Calculated properties

## monoclinic ZnCu$_{2}$SiSSe$_{3}$ [Cm, No. 8], -0.8% biaxial strain in the (001) plane
PBE0 results
remark: without LO-TO splitting
highest Γ-point phonon frequency: 479 cm^-1